## Rh2As (P4/nmm)
r²SCAN results
net magnetic moment: 0.00 μB/atom

## CdFeF4 (I4_1/a), start: HSE06
spin-polarised G₀W₀@HSE06 results
margin from the conduction edge up to the lowest empty d level by G0W0 from HSE06: 2.67 eV

## Mn2Fe3VO8 (C2/m)
r2SCAN+U results
density: 3.73 g/cm³

## BaSr(O2)2 (I-42d)
HSE06 results
calculated band gap: 4.75 eV

## V3Fe2B14 (R-3m)
r²SCAN results
density: 4.88 g/cm³
energy above competing phases: 69 meV/atom
cohesive energy: 6.15 eV/atom
states at Fermi level: 0.25 per eV per atom

## Cs2ThI3Cl3 (R3m)
r²SCAN results
net magnetic moment: 0.00 μB/atom

## Ba2Mn2SnSb3 (Immm)
r²SCAN results
formation energy: -0.73 eV/atom

## ZnMnGeO4 (Pnma)
r2SCAN+U results
largest atomic moment: 4.23 μB
magnetisation: 0.00 T
lead of parallel spins over the best other order: -15 meV per magnetic atom

## CdCN2 (R-3m)
r2SCAN+rVV10 results
density: 4.86 g/cm³
energy above competing phases: -27 meV/atom
cohesive energy: 4.71 eV/atom

## Ag4SO4 (I-42m)
r²SCAN results
net magnetic moment: 0.00 μB/atom

## Ag4SiO4 (silver orthosilicate) (I-4m2)
r²SCAN results
density: 5.02 g/cm³
energy above competing phases: 98 meV/atom
cohesive energy: 4.07 eV/atom

## Co3Ni2Be4B (P4/mmm)
r²SCAN results
largest atomic moment: 0.05 μB
magnetisation: 0.01 T
size of the spin polarisation at Fermi level: 5 %